outward transport of oxygen atoms at the PtSi (011) facet terminated by silicon, axes b < a < c, outward move of the weakest-bound O from an adlayer of 5.1 atoms/nm² (4 per cell), from its most stable site no more than 2.37 Å below the surface to the most stable surface site, other O atoms left on the surface / rev-vdW-DF2 (remark: not checked against measurements; the layer reconstructs the surface, and other reconstructions may be lower; a whole plane shifted sideways, so it may depend on the slab's size; metastable, as a structure with a displaced host atom lies over 1 eV lower; only for the fall into a nearer minimum, so the whole way out may be far slower; rough, as the saddle is mainly a motion of other atoms; the saddle leads to a state with a displaced host atom) / frequency prefactor evaluated at 300 °C: 6.3e+12 s⁻¹
inward migration of F at the Si-terminated t-WSi2(112) surface, weakest-bound atom of a 9.7 atoms/nm² F adlayer (8 per supercell), from its preferred adsorption site to its preferred subsurface site in the top 2.15 Å, others still adsorbed / rev-vdW-DF2 (remark: not checked against measurements; metastable, as a structure with another adatom moved lies lower; the saddle leads to a state with a displaced host atom; the saddle leads to a state with another adatom moved) / frequency prefactor evaluated at 300 °C: 2.7e+12 s⁻¹